DFT-r2SCAN predicts that silicon at the Σ3 (112)[1-10] symmetric tilt grain boundary in fcc aluminum (one impurity atom per 0.78 nm²) (remark: not checked against measurements) has a free-surface segregation energy from a substitutional site in bulk Al (negative if bound) (solute left where the cleavage finds it) of -0.16 eV.